First-principles data

crystal	functional	remark	result
Fm-3m K2Te(111) on P63/mmc MoSe2(0001)	r²SCAN+rVV10	-	work of separation 0.269 J/m²; shortest distance across 3.45 Å; interface dipole -1.01 eV
P63/mmc C(0001) deposited on P-4m2 InGaAs2(100) [zincblende (110)]	r²SCAN+rVV10	this method failed a lab check: work of separation	work of separation 0.258 J/m²
R-3m TlBiTe2(10-14) on F-43m BN(110)	r²SCAN+rVV10	-	work of separation 0.346 J/m²; shortest distance across 3.23 Å; interface dipole 0.0949 eV
Fd-3m LiGa(111) deposited on Pm-3m Ni3Si(111)	r²SCAN+rVV10	-	work of separation 1.94 J/m²; shortest distance across 2.38 Å; contact potential -2.21 eV
P63/mmc Ti(0001) on Pa-3 PdAs2(100)	r²SCAN+rVV10	-	work of separation 3.71 J/m²; shortest distance across 2.43 Å; contact potential -0.377 eV
P63/mmc Zr(10-11) deposited on F-43m ScNiSb(100)	r²SCAN+rVV10	this method failed a lab check: work of separation	work of separation 2.83 J/m²
Cmc21 MoP2(111) deposited on R-3m Sb2Te3(0001)	r²SCAN+rVV10	this method failed a lab check: work of separation	work of separation 0.613 J/m²
Fm-3m NaCl(100) on Amm2 BaTiO3(100), fit 3	r²SCAN+rVV10	-	work of separation 0.410 J/m²; shortest distance across 2.49 Å; interface dipole -0.293 eV
I41/amd BaCu2O2(100) deposited on P-4m2 AlGaAs2(100) [zincblende (110)], coincidence cell 2	r²SCAN+rVV10	-	work of separation 0.943 J/m²; shortest distance across 1.78 Å; interface dipole -1.43 eV
Fm-3m Al(110) deposited on Pm-3m Ca3PN(110)	r²SCAN+rVV10	this method failed a lab check: work of separation	work of separation 2.01 J/m²
Pbcm TlF(100) on Pnma CsPbBr3(010)	r²SCAN+rVV10	-	work of separation 0.287 J/m²; shortest distance across 3.28 Å; interface dipole -0.352 eV
R-3m NaN3(01-12) deposited on P42/mnm SnO2(101)	r²SCAN+rVV10	-	work of separation 0.734 J/m²; shortest distance across 2.24 Å; interface dipole -2.11 eV
Ccce AuSn4(010) deposited on Im-3m Mo(100)	r²SCAN+rVV10	-	work of separation 3.24 J/m²; shortest distance across 2.82 Å; contact potential 0.270 eV
I4/mmm VNi3(101) deposited on Ibam Ba2ZnAs2(110)	r²SCAN+rVV10	this method failed a lab check: work of separation	work of separation 1.60 J/m²
P63/mmc Ti(0001) on F-43m AlP(111)A	r²SCAN+rVV10	this method failed a lab check: work of separation	work of separation 3.27 J/m²
P21212 Pd7Se4(100) deposited on R-3m Bi(01-12)	r²SCAN+rVV10	-	work of separation 1.37 J/m²; shortest distance across 2.67 Å; contact potential 0.775 eV
Fm-3m Na2O(111) deposited on Fm-3m ThO2(111)	r²SCAN+rVV10	-	work of separation 1.11 J/m²; shortest distance across 2.49 Å; interface dipole -2.42 eV
R-3m LiCoO2(10-14) deposited on Pm-3m SrTiO3(110), coincidence cell 2	r²SCAN+rVV10	-	work of separation 0.866 J/m²; shortest distance across 1.89 Å; interface dipole 0.133 eV
P63/mmc WSe2(0001) deposited on Fm-3m BaO(100)	r²SCAN+rVV10	-	work of separation 0.422 J/m²; shortest distance across 3.55 Å; interface dipole 0.751 eV
Fm-3m ErAs(100) deposited on I4/mmm ZrAl3(001), coincidence cell 2	r²SCAN+rVV10	-	work of separation 1.54 J/m²; shortest distance across 2.74 Å; contact potential -0.182 eV
Fd-3m Ge(100) on P63/mmc LiO(10-12), fit 2	r²SCAN+rVV10	-	work of separation 2.47 J/m²; shortest distance across 1.72 Å; interface dipole -0.335 eV
Fm-3m NbN(100) deposited on Im-3m W(110), coincidence cell 4	r²SCAN+rVV10	-	work of separation 3.24 J/m²; shortest distance across 2.33 Å; contact potential -1.71 eV
Im-3m Na(110) deposited on Pnma NiGe(001)	r²SCAN+rVV10	-	work of separation 1.38 J/m²; shortest distance across 2.71 Å; contact potential -1.62 eV
Fm-3m SrO(100) on Pnma Sr3SiO(010)	r²SCAN+rVV10	-	work of separation 0.863 J/m²; shortest distance across 2.37 Å; interface dipole -0.838 eV